Calculated properties

| Compound | Symmetry | Theory | Remark | net magnetic moment μ [Bohr magnetons per atom] |
|---|---|---|---|---|
| IrTaTe4 | P21/m, #11 | r2SCAN+rVV10 | - | 0.00 |
| MgIn2 | I41/amd, #141 | DFT (r2SCAN) | - | 0.00 |
| Mg15H22F8 | C2/m, #12 | hybrid DFT (HSE06) | - | 0.00 |
| Ho2CuSb4 | Amm2, #38 | r2SCAN+rVV10 | 4f moments left out | 0.00 |
| Lu3AlS6 | R3, #146 | DFT-PBEsol | - | 0.00 |
| KYS2 | R-3m, #166 | r2SCAN+rVV10 | - | 0.00 |
| RbWB3O8 | P1, #1 | DFT (r2SCAN) | - | 0.00 |
| GeNb3S6 | P63/mcm | r2SCAN+rVV10 | - | 0.00 |
| Na4Tl15Te20 | I4, #79 | r2SCAN+rVV10 | - | 0.00 |
| Ca2Pd2Zn | Immm, #71 | DFT-PBEsol | - | 0.00 |
| ScAlO3 | P63cm, #185 | DFT (r2SCAN) | - | 0.00 |
| AgTe | P21/c, #14 | DFT (r2SCAN) | - | 0.00 |